Computed values

We ran HSE on Pd<sub>2</sub>ZrSr in P4/mmm (remark: doubtful) and found that its mean Fermi velocity ⟨v<sub>F</sub>⟩ is 4.629 10⁵ m/s.
We ran r²SCAN on ordered Mg<sub>0.25</sub>Hg<sub>0.25</sub>Zn<sub>0.5</sub>Te in P3m1 and found that its average volume per atom is 31.5 A^3/atom.
We ran GGA-PBEsol on CuAuIrTi in Pmmm (constrained to the TiIrRhCu lattice) and found that its DOS within ~0.2 eV of E<sub>F</sub> is 0.709 states/eV per atom, its mean Fermi velocity ⟨v<sub>F</sub>⟩ is 3.060 10⁵ m/s, its isotropically averaged Drude plasma energy is 4.074 eV and its (ρλ)_avg over directions is 11.30 10⁻¹⁶ Ω m².
When Sr<sub>2</sub>CAs<sub>2</sub>BrI in Cm is calculated with GGA-PBEsol (remark: doubtful), the ε<sub>s</sub> is 12.4.
When Zn<sub>2</sub>CuBa in R3m is calculated with GGA-PBEsol (remark: without LO-TO splitting), the top zone-centre optical mode is 206 cm⁻¹.
We ran GGA-PBEsol on SnB<sub>2</sub>TiO<sub>6</sub> in R-3 and found that its lowest zone-center optical phonon frequency (negative if imaginary) is -31.20 cm⁻¹, its average ε<sub>∞</sub> is 5.896, its zero-frequency electronic refractive index (directional average) is 2.428 and its birefringence Δn (n<sub>e</sub> − n<sub>o</sub>) is -0.066.
We ran EAM (force field) on Cu<sub>8</sub>PtNi in P4/m (+0.8% equibiaxial strain in (001)) (remark: without LO-TO splitting) and found that its top zone-centre optical mode is 285 cm⁻¹.
We ran SOGGA on In3AlN3P in P3m1 and found that its average volume per atom is 16.1 A^3/atom.
When NaKRbF<sub>3</sub> in Imm2 is calculated with SCAN+rVV10, the average volume per atom is 18.2 A^3/atom.
We ran GGA-PBEsol on Ge4SSeTe2 in R3m (at 6 GPa) and found that its lowest zone-center optical phonon frequency (negative if imaginary) is -39.31 cm⁻¹.
When ordered Cd<sub>0.25</sub>Zn<sub>0.75</sub>O in P-4m2 (uniaxially strained by -0.5% along [001]) is calculated with HSE, the lowest zone-center optical phonon frequency (negative if imaginary) is 72.84 cm⁻¹.
When BiAlSe<sub>2</sub> in C2/c (constrained to the AlBiS<sub>2</sub> lattice) is calculated with optB88-vdW, the theoretical VBM–CBM gap is 0.00 eV.